Simulation summary

KGaCr2O8 [C2/m], neutral K interstitial, 36-atom cell; mTASK; total magnetization of the cell 1 μB; largest atomic spin magnetic moment 0.464 μB
AuRh2Sc5 [#69]; PBEsol; mean density of states in a window of roughly ±0.4 eV centred on EF 0.943 states/eV per atom
IrMoZrHf [#216], neutral Hf antisite on the Ir site (HfIr), 32-atom cell; r2SCAN; mean density of states in a window of roughly ±0.4 eV centred on EF 0.612 states/eV per atom
FeZr3 [#63], Ru on the Fe site (RuFe), 1 in 6; r2SCAN; mean density of states in a window of roughly ±0.4 eV centred on EF 1.175 states/eV per atom